First-principles data

At the r2SCAN+rVV10 level, a freestanding ZrO2 membrane with (011) faces and 8 cation layers, derived from the polar oIII polymorph (Pca2_1) (polar axis c, with 3 HF taken up on each face per 38 Å² cell) (remark: not checked against measurements) shows a change from the bulk in the spacing between cation layers 7 and 8 (counted from the polarization's positive face) of -2.3 %.
According to r2SCAN+rVV10, a free-standing (112) slab of tetragonal (P42/nmc) HfO2 with 16 cation layers (indexed on a 3.6 × 3.6 × 5.2 Å cell, bare, held to its symmetry) (remark: this method missed its lab check; keeps its phase only while its symmetry is held) has a change from the bulk in the spacing between cation layers 7 and 8 (counted from the surface, mean of both faces) of 0.0 % and a change from the bulk in the spacing between cation layers 8 and 9 (counted from the surface, mean of both faces) of 0.0 %.
At the r2SCAN+rVV10 level, a free-standing (011) slab of monoclinic (P21/c) Hf0.5Zr0.5O2 with 8 cation layers (Hf and Zr in alternate planes, with 4 H2O taken up on each face per 38 Å² cell) (remark: not checked against measurements; some molecules are loosely bound and turn easily; sensitive to the arrangement of H) shows a change from the bulk in the spacing between cation layers 7 and 8 (counted from the face with the higher vacuum level) of 2.6 %.
According to r2SCAN+rVV10, an unsupported w-ZnO(11-20) film (P6_3mc, 14 cation layers) (bare) (remark: this method missed its lab check) has a change from the bulk in the spacing between cation layers 7 and 8 (counted from the surface, mean of both faces) of -0.3 %.
At the r2SCAN+rVV10 level, an unsupported w-GaN(0001) film (P6_3mc, 10 cation layers) (2×2 cell, with 3 × (F⁻ added on the positive face and H⁺ added on the negative face) per 35 Å² cell) (remark: not checked against measurements) shows a change from the bulk in the spacing between cation layers 7 and 8 (counted from the polarization's positive face) of -0.1 %, a change from the bulk in the spacing between cation layers 8 and 9 (counted from the polarization's positive face) of -0.1 % and a change from the bulk in the spacing between cation layers 9 and 10 (counted from the polarization's positive face) of 0.1 %.